DFT results

formula; theory; remark; result
*CH₃C(O)₂CHC(C)O + *O → *CH₃C(O)₂CC(C)O + *OH on Mo(110); harmonic transition-state theory on rev-vdW-DF2; this method missed its lab check on barriers; "log₁₀(k_1/s⁻¹), forward step, per site with θ = 1 for each adsorbed reactant, T = 200 °C -7.7; log₁₀(k_1/s⁻¹), forward step, per site with θ = 1 for each adsorbed reactant, T = 300 °C -4.0; log₁₀(k_1/s⁻¹), forward step, per site with θ = 1 for each adsorbed reactant, T = 400 °C -1.4; log10 of the reverse rate coefficient in s⁻¹ per surface site at 300 °C, for unit coverages of the reacting species 7.4"
step IrF* + H* → Ir* + HF* on the Al/Ir-terminated IrAl(110) surface; harmonic transition-state theory on RPBE//rev-vdW-DF2; "the saddle is only one stage's, and another may be higher; DFT didn't follow the whole path"; "log₁₀(k_1/s⁻¹), forward step, per site with θ = 1 for each adsorbed reactant, T = 200 °C -2.5; log₁₀(k_1/s⁻¹), forward step, per site with θ = 1 for each adsorbed reactant, T = 300 °C 0.1; log₁₀(k_1/s⁻¹), forward step, per site with θ = 1 for each adsorbed reactant, T = 400 °C 1.9; log10 of the reverse rate coefficient in s⁻¹ per surface site at 300 °C, for unit coverages of the reacting species 10.8"
the reaction Ti(HBr)N* → TiN* + HBr* on N/Ti-terminated TiN(100); harmonic transition-state theory on RPBE//rev-vdW-DF2; "freeing the products takes more than this barrier; only an estimate, as no saddle converged; a reactant or product has no intact minimum"; "log10 of the forward rate constant in s⁻¹ at 200 °C 9.0; log10 of the forward rate constant in s⁻¹ at 300 °C 9.6; log10 of the forward rate constant in s⁻¹ at 400 °C 10.1"
dissociation of adsorbed CH₃NCH into adsorbed CH₃NC and an adsorbed H atom on Al-terminated γ-TiAl(110); harmonic transition-state theory on r2SCAN+rVV10//rev-vdW-DF2; "the same calculation in rev-vdW-DF2 missed its lab check on barriers; the slab's lower magnetic state isn't used"; "log10 of the forward rate constant in s⁻¹ at 200 °C 11.7; log10 of the forward rate constant in s⁻¹ at 300 °C 12.0; log10 of the forward rate constant in s⁻¹ at 400 °C 12.2; log10 of the reverse rate coefficient in s⁻¹ per surface site at 300 °C, for unit coverages of the reacting species 7.0"
ring-opening step cyclo[C(CHC)CHCHCHCH]* -> CHCHCHC(CH)CHC* on the Ru(0001) surface; harmonic transition-state theory on optB88-vdW//rev-vdW-DF2; the same calculation in rev-vdW-DF2 missed its lab check on barriers; "log10 of the forward rate constant in s⁻¹ at 200 °C 2.5; log10 of the forward rate constant in s⁻¹ at 300 °C 4.2; log10 of the forward rate constant in s⁻¹ at 400 °C 5.5; log10 k_b(300 °C) in s⁻¹, backward reaction 7.6"
reaction Mo((CH3)3CN)2(N(CH3)2)2(NH2)* + H* → Mo((CH3)3CN)2(N(CH3)2)(NH2)* + HN(CH3)2* on Mo/N-terminated β-Mo2N(001); harmonic transition-state theory on rev-vdW-DF2; this method missed its lab check on barriers; "log₁₀(k_1/s⁻¹), forward step, per site with θ = 1 for each adsorbed reactant, T = 200 °C 0.2; log₁₀(k_1/s⁻¹), forward step, per site with θ = 1 for each adsorbed reactant, T = 300 °C 2.6; log₁₀(k_1/s⁻¹), forward step, per site with θ = 1 for each adsorbed reactant, T = 400 °C 4.2; log10 of the reverse rate coefficient in s⁻¹ per surface site at 300 °C, for unit coverages of the reacting species -12.6"
reaction Ti(cyclo[CCHCHCHCH])Cl3* → TiCl3* + cyclo[CCHCHCHCH]* on Si-terminated C54-TiSi2(111); harmonic transition-state theory on optB88-vdW//rev-vdW-DF2; the same calculation in rev-vdW-DF2 missed its lab check on barriers; "log10 of the forward rate constant in s⁻¹ at 200 °C 1.0; log10 of the forward rate constant in s⁻¹ at 300 °C 3.1; log10 of the forward rate constant in s⁻¹ at 400 °C 4.6"
the reaction CCHCH2CCCHCHC* + O* → CCHCHCCCH2CC* + OH* on Ir(211); harmonic transition-state theory on rev-vdW-DF2; this method missed its lab check on barriers; "log₁₀(k_1/s⁻¹), forward step, per site with θ = 1 for each adsorbed reactant, T = 200 °C -6.2; log₁₀(k_1/s⁻¹), forward step, per site with θ = 1 for each adsorbed reactant, T = 300 °C -2.8; log₁₀(k_1/s⁻¹), forward step, per site with θ = 1 for each adsorbed reactant, T = 400 °C -0.5; log10 of the reverse rate coefficient in s⁻¹ per surface site at 300 °C, for unit coverages of the reacting species -0.6"